Computed values

With DFT (PBEsol), we obtain for V3B4 (space group Immm) (under uniaxial strain of -1.5% in the [001] direction) a density of states within about 0.2 eV of the Fermi level of 0.401 states/eV per atom, an energy relative to the unstrained cell of 3.792 meV/atom and a uniaxial stress, positive in tension of -9.896 GPa. With WC, we obtain for Ru5Co3PtNi (space group P4mm) a density of states within about 0.2 eV of the Fermi level of 1.287 states/eV per atom, a spin polarisation near the Fermi level of -4.49 % and a largest spin moment on one atom of 0.800 μB. With DFT (PBEsol), we obtain for MnP-type IrSi (ε_biax = +1.5% in the (001) plane) a density of states within about 0.2 eV of the Fermi level of 0.464 states/eV per atom, an energy relative to the unstrained cell of 7.025 meV/atom and a mean in-plane stress, positive in tension of 5.287 GPa. With DFT (r2SCAN), we obtain for Ru3Co2 (space group I4/mmm) (+2.4% uniaxial strain along [001], other dimensions held) (remark: doubtful: it relaxed to a cell whose proportions differ from the given one's by over 8%) a density of states within about 0.2 eV of the Fermi level of 1.028 states/eV per atom, a spin polarisation near the Fermi level of -23.63 %, a largest spin moment on one atom of 2.071 μB, an orbital moment of the most magnetic element of 0.083 μB, an energy relative to the unstrained cell of 7.925 meV/atom and a uniaxial stress, positive in tension of 7.933 GPa. Calculations on In4GaN4Sb (space group R3m) (on the lattice of In4AlN4Sb) with TASK yield a density of states within about 0.2 eV of the Fermi level of 0.112 states/eV per atom. With DFT (PBEsol), we obtain for Co3Rh5 (space group P4/mmm) a density of states within about 0.2 eV of the Fermi level of 1.523 states/eV per atom, a spin polarisation near the Fermi level of 1.19 %, a largest spin moment on one atom of 1.384 μB, a magnetocrystalline anisotropy (positive for an easy axis) of -0.055 meV/atom, a magnetocrystalline anisotropy per volume (positive for an easy axis) of -0.716 MJ/m³ and an orbital moment of the most magnetic element of 0.067 μB. Calculations on GeSiC (space group P-3m1) (ε_biax = -3.6% in the (0001) plane) with DFT-LDA yield a density of states within about 0.2 eV of the Fermi level of 0.167 states/eV per atom. With LAK, we obtain for GeWSSe3 (space group Pm) (on the lattice of SnWSSe3) a density of states within about 0.2 eV of the Fermi level of 0.198 states/eV per atom. With hybrid DFT (HSE06), we obtain for SrAgAl3Ga3 (space group P4mm) (ε_biax = -1% in the (100) plane) (remark: doubtful) a density of states within about 0.2 eV of the Fermi level of 0.234 states/eV per atom. Calculations on Cu5Pd (space group P4/mmm) with DFT (PBEsol) yield a density of states within about 0.2 eV of the Fermi level of 0.348 states/eV per atom. Calculations on Li2BaCd2Ge2 (space group R-3m) (under uniaxial strain of +2% in the [1-100] direction) with DFT (r2SCAN) yield a density of states within about 0.2 eV of the Fermi level of 0.211 states/eV per atom, an energy relative to the unstrained cell of 2.297 meV/atom and a uniaxial stress, positive in tension of 1.723 GPa. Calculations on CrCo7 (space group P4/mmm) (ε_biax = -3% in the (001) plane) with PBEsol+SOC (remark: doubtful) yield a density of states within about 0.2 eV of the Fermi level of 1.257 states/eV per atom, a largest spin moment on one atom of 1.552 μB and a largest orbital moment on one atom, in size of 0.069 μB. With r2SCAN+rVV10, we obtain for IrNiCu2 (space group C2/m) (ε_biax = +1% in the (100) plane) a density of states within about 0.2 eV of the Fermi level of 0.945 states/eV per atom and a mean Fermi velocity of 2.927 10⁵ m/s. Calculations on CrMnAs2 (space group Pmn2_1) (ε_biax = +0.5% in the (100) plane) with hybrid DFT (HSE06) (remark: doubtful: it relaxed to a cell whose proportions differ from the given one's by over 8%) yield a density of states within about 0.2 eV of the Fermi level of 0.246 states/eV per atom, a spin polarisation near the Fermi level of 89.62 %, a largest spin moment on one atom of 4.165 μB, an energy relative to the unstrained cell of 0.481 meV/atom and a mean in-plane stress, positive in tension of 0.816 GPa. Calculations on Ba2RhZnSe6 (space group Fm-3m) with BLYP (remark: doubtful) yield a density of states within about 0.2 eV of the Fermi level of 1.131 states/eV per atom. Calculations on CuCo4NiGa2 (space group R-3m) with DFT (r2SCAN) yield a density of states within about 0.2 eV of the Fermi level of 0.826 states/eV per atom, a spin polarisation near the Fermi level of -55.64 % and a largest spin moment on one atom of 1.378 μB.